Computed values

When the Si–B complex (Si_C–B_C) in 4H-carborundum (4H host, defect of charge -1 at the C site having 4 Si atoms 1.89 Å away) is calculated with DFT-r2SCAN (remark: such values missed their lab check; the frozen core may make Si's shifts 10 to 20% too large), the initial-state ΔBE(Si 2p) vs. defect-free crystal (single atom at r = 1.3 Å from defect center) is -1.64 eV, the initial-state ΔBE(Si 2p) vs. defect-free crystal (single atom at r = 1.6 Å from defect center) is -3.27 eV, the Si 2p core-electron binding energy shift ΔCEBE referenced to defect-free bulk (initial-state model, mean of 2 atoms at a distance of 2.4 Å from the defect centre) is -1.04 eV, the initial-state ΔBE(Si 2p) vs. defect-free crystal (single atom at r = 2.6 Å from defect center) is -0.95 eV, the initial-state ΔBE(Si 2p) vs. defect-free crystal (single atom at r = 2.7 Å from defect center) is -0.87 eV and the initial-state ΔBE(Si 2p) vs. defect-free crystal (single atom at r = 3.3 Å from defect center) is -1.13 eV.